Within r2SCAN, orthorhombic Ga₃AuMg₂ [Pmm2] is found to have a density of 6.89 g/cm³.
monoclinic Al₃Ta₂Sc₄C₃ [C2/c] was studied in r2SCAN, where its density equals 5.62 g/cm³.
tetragonal Ga₂CoZr [I4mm] was studied in r2SCAN, where its density equals 7.94 g/cm³.
Within r2SCAN+rVV10, Ag3TiTe4 [P-43m] is found to have a density of 5.72 g/cm³.
Within r2SCAN+rVV10, orthorhombic C₁₂H₁₂NaO₁₂Sm [C222₁] is found to have a density of 2.23 g/cm³.
tetragonal HgAs₂ [I4₁22] was studied in r2SCAN+rVV10, where its density equals 7.66 g/cm³.
Within r2SCAN+U, orthorhombic Rb₂VO₈P₂ [Pnma] is found to have a density of 3.19 g/cm³.
tetragonal Ga₃Pt₄ZrLa₂ [P4̄m2] was studied in r2SCAN (remark: elastically unstable), where its density equals 11.1 g/cm³.
CuZnP2O7 [C2] was studied in r2SCAN, where its density equals 4.22 g/cm³.
Within r2SCAN, monoclinic Nb₂Te [C2/m] is found to have a density of 8.28 g/cm³.
Within r2SCAN, monoclinic InPdCa₄ [C2/c] (remark: elastically unstable) is found to have a density of 3.46 g/cm³.
trigonal RbAlSe₂O₈ [P3̄m1] was studied in r2SCAN, where its density equals 3.46 g/cm³.